Calculated properties

r2SCAN+rVV10 predicts that Cd12Hg5PbSe6S12 [Cm] has a volumetric mass density of 5.90 g/cm^3, a decomposition energy (negative if stable) of 49 meV atom⁻¹ and a cohesive energy per atom of 2.69 eV/atom.

r2SCAN meta-GGA predicts that trigonal V6C5 has a volumetric mass density of 5.69 g/cm^3, a decomposition energy (negative if stable) of -25 meV atom⁻¹, a cohesive energy per atom of 6.67 eV/atom and a Fermi-level density of states of 0.51 per eV per atom.

r2SCAN meta-GGA gives Nb2HfC3 [Immm] a volumetric mass density of 9.54 g/cm^3, a decomposition energy (negative if stable) of 6 meV atom⁻¹, a cohesive energy per atom of 7.81 eV/atom and a Fermi-level density of states of 0.29 per eV per atom.

r2SCAN+rVV10 predicts that Cd10Mg4SiTe16 [I-42m] has a volumetric mass density of 5.18 g/cm^3, a decomposition energy (negative if stable) of 49 meV atom⁻¹ and a cohesive energy per atom of 2.67 eV/atom.

r2SCAN+rVV10 gives Pb3BaS4 [Pm-3m] a volumetric mass density of 6.62 g/cm^3, a decomposition energy (negative if stable) of 18 meV atom⁻¹ and a cohesive energy per atom of 4.08 eV/atom.

r2SCAN+rVV10 gives Cd3S2Cl2 [R-3m] a volumetric mass density of 5.10 g/cm^3, a decomposition energy (negative if stable) of 24 meV atom⁻¹ and a cohesive energy per atom of 2.86 eV/atom.

r2SCAN+U gives LiCa6CoSe8O24 [I-4] a volumetric mass density of 3.43 g/cm^3 and a decomposition energy (negative if stable) of 28 meV atom⁻¹.

r2SCAN meta-GGA gives LuPt2In [P63/mmc] a volumetric mass density of 14.42 g/cm^3, a decomposition energy (negative if stable) of -18 meV atom⁻¹, a cohesive energy per atom of 5.58 eV/atom and a Fermi-level density of states of 0.53 per eV per atom.

r2SCAN meta-GGA predicts that Ti3Tc23Si3 [R3m] has a volumetric mass density of 9.92 g/cm^3, a decomposition energy (negative if stable) of 52 meV atom⁻¹, a cohesive energy per atom of 6.19 eV/atom and a Fermi-level density of states of 0.88 per eV per atom.

r2SCAN meta-GGA gives NaSr4SiS4 [C2] a volumetric mass density of 3.27 g/cm^3, a decomposition energy (negative if stable) of 34 meV atom⁻¹ and a cohesive energy per atom of 4.42 eV/atom.

r2SCAN+rVV10 gives Au2SiS3 [Fmmm] a volumetric mass density of 5.06 g/cm^3, a decomposition energy (negative if stable) of 55 meV atom⁻¹ and a cohesive energy per atom of 3.96 eV/atom.

r2SCAN meta-GGA gives MgPt2Al [P4/mmm] a volumetric mass density of 12.41 g/cm^3, a decomposition energy (negative if stable) of 32 meV atom⁻¹, a cohesive energy per atom of 5.16 eV/atom and a Fermi-level density of states of 0.21 per eV per atom.

r2SCAN meta-GGA gives NiMo4C2 [I4/mmm] a volumetric mass density of 9.21 g/cm^3, a decomposition energy (negative if stable) of 202 meV atom⁻¹, a cohesive energy per atom of 5.97 eV/atom and a Fermi-level density of states of 0.78 per eV per atom.

r2SCAN+rVV10 gives IrNiSr2 [R3m] a volumetric mass density of 5.90 g/cm^3, a decomposition energy (negative if stable) of -4 meV atom⁻¹, a cohesive energy per atom of 4.27 eV/atom and a Fermi-level density of states of 1.07 per eV per atom.

HSEsol predicts that Y7Sc4AlN12 [Cm] has a volumetric mass density of 5.37 g/cm^3 and a decomposition energy (negative if stable) of 134 meV atom⁻¹.

r2SCAN+rVV10 gives Li2Mg2Hg3Al2S9 [P1] a volumetric mass density of 4.21 g/cm^3 and a cohesive energy per atom of 3.53 eV/atom.

r2SCAN meta-GGA predicts that AgScS2 [I-42d] has a volumetric mass density of 3.72 g/cm^3, a decomposition energy (negative if stable) of 135 meV atom⁻¹ and a cohesive energy per atom of 4.48 eV/atom.

r2SCAN+rVV10 gives Hf6NaN7 [P-3m1] a volumetric mass density of 11.76 g/cm^3, a cohesive energy per atom of 7.11 eV/atom and a Fermi-level density of states of 0.173 per eV per atom.

r2SCAN meta-GGA predicts that Ga3Hg2Ni4 [I4/mmm] has a volumetric mass density of 11.26 g/cm^3, a decomposition energy (negative if stable) of 115 meV atom⁻¹, a cohesive energy per atom of 3.30 eV/atom and a Fermi-level density of states of 0.38 per eV per atom.

r2SCAN meta-GGA gives SrAl2C2 [I4/mmm] a volumetric mass density of 3.79 g/cm^3, a decomposition energy (negative if stable) of 33 meV atom⁻¹ and a cohesive energy per atom of 5.03 eV/atom.

r2SCAN meta-GGA predicts that SnCa2SeI4 [Cmcm] has a volumetric mass density of 3.94 g/cm^3 and a cohesive energy per atom of 3.23 eV/atom.

r2SCAN meta-GGA predicts that Ti3Mg2N2 [P63/mmc] has a volumetric mass density of 3.71 g/cm^3, a decomposition energy (negative if stable) of 124 meV atom⁻¹, a cohesive energy per atom of 4.94 eV/atom and a Fermi-level density of states of 0.64 per eV per atom.

r2SCAN+rVV10 predicts that Zn3LaBa [Cmcm] has a volumetric mass density of 5.69 g/cm^3, a decomposition energy (negative if stable) of 58 meV atom⁻¹, a cohesive energy per atom of 2.55 eV/atom and a Fermi-level density of states of 0.98 per eV per atom.

vdW-DF-cx predicts that Ga3PSe2 [R3m] has a volumetric mass density of 4.75 g/cm^3 and a decomposition energy (negative if stable) of 19 meV atom⁻¹.

r2SCAN+rVV10 gives Al4Ge3SiTe4 [R-3m] a volumetric mass density of 4.28 g/cm^3, a decomposition energy (negative if stable) of 1 meV atom⁻¹ and a cohesive energy per atom of 3.82 eV/atom.

r2SCAN+U+rVV10 predicts that Co2(SeO3)(TeO3) [R3] has a volumetric mass density of 5.07 g/cm^3 and a decomposition energy (negative if stable) of 31 meV atom⁻¹.

r2SCAN meta-GGA predicts that SrTh3N4 [R-3m] has a volumetric mass density of 9.82 g/cm^3, a decomposition energy (negative if stable) of 9 meV atom⁻¹, a cohesive energy per atom of 6.47 eV/atom and a Fermi-level density of states of 0.27 per eV per atom.

r2SCAN+D4 predicts that Mo6HfS14I4Br2Cl6 [C2/m] has a volumetric mass density of 3.76 g/cm^3 and a decomposition energy (negative if stable) of 67 meV atom⁻¹.

r2SCAN meta-GGA gives Ag2NiTi4 [I4/mmm] a volumetric mass density of 6.89 g/cm^3, a cohesive energy per atom of 4.31 eV/atom and a Fermi-level density of states of 0.577 per eV per atom.

r2SCAN+rVV10 gives Sb2TeSe3 [P1] a volumetric mass density of 5.31 g/cm^3, a decomposition energy (negative if stable) of 59 meV atom⁻¹ and a cohesive energy per atom of 2.86 eV/atom.

r2SCAN+rVV10 predicts that Ra5PS3 [P2/m] has a volumetric mass density of 5.57 g/cm^3 and a cohesive energy per atom of 4.15 eV/atom.

r2SCAN meta-GGA gives Al3La2SrO9 [P4/mmm] a volumetric mass density of 6.00 g/cm^3, a decomposition energy (negative if stable) of 27 meV atom⁻¹, a cohesive energy per atom of 6.43 eV/atom and a Fermi-level density of states of 0.36 per eV per atom.